First-principles data

- LiSiNO (Pmmn): WC (remark: doubtful: it includes the strain energy of another functional's geometry) formation energy -1.70 eV/atom
- SrCo4P3 (P4/mmm): PBEsol formation energy -0.80 eV/atom
- FeCo2Ga3 (P4/mmm): PBEsol lowest optical phonon at the zone centre (negative if imaginary) 127.6 cm⁻¹
- Ni2AuIn2 (P3m1), at 4 GPa: r2SCAN density of states within about 0.2 eV of the Fermi level 0.486 states/eV per atom
- YV2Ru3 (P4/mmm): MACE-MPA-0 (machine-learned potential) volume 15.8 Å³/atom
- Pd3Ni3Ag2AuSn6 (R3): r2SCAN formation energy -0.24 eV/atom
- Sn4PbSiN2 (P2/m): TM volume 19.2 Å³/atom
- cesium hexafluorobromate (R-3m): TASK theoretical smallest direct gap 4.703 eV